Computed values

RbKNaAs (P63mc) | DFT (r2SCAN) | bulk modulus K: 16 GPa
SnBa6O8 (Fm-3m, no. 225) | hybrid DFT (HSE06) | formation energy per atom: -2.47 eV atom⁻¹
PdCo2Fe9 (P4/mmm, no. 123) | EAM (force field) | G_VRH: 73.10 GPa | VRH-averaged elastic modulus E: 193.3 GPa | elastic stiffness coefficient c11: 314.6 GPa | elastic stiffness coefficient c12: 79.07 GPa | elastic stiffness coefficient c13: 156.5 GPa | elastic stiffness coefficient c33: 220.5 GPa
Be3MgSe4 (P-43m, no. 215) | DFT (PBEsol) | atomic volume: 19.1 Å³ per atom
GaPtMg (P6_3/mmc, no. 194) | DFT (r2SCAN) | reflectance R at λ = 589 nm: 73.77 % | refractive index n (λ = 589 nm): 1.287 | optical extinction coefficient at a wavelength of 589 nm: 3.795 | refractive index n (λ = 193 nm): 1.349 | optical extinction coefficient at a wavelength of 193 nm: 1.580
Zr6LuSc (P-6m2, no. 187) | BEEF-vdW | N(E) within ~0.2 eV of EF: 0.839 states/eV per atom
VGe2 (vanadium digermanide) (P6_222, no. 180), ε_biax = +3.6% in the (11-20) plane | PBEsol+DMFT | long-time d-shell moment in the paramagnet (maximum over sites): 0.419 μ_B | highest instantaneous on-site magnetic moment of the d electrons: 1.965 μ_B | quasiparticle mass enhancement 1/Z: 1.363
Sr2Mg2ZnHg3Si4 (P1), Cm order with 39% unlike pairs | hybrid DFT (HSE06) | N(E) within ~0.4 eV of EF: 0.128 states/eV per atom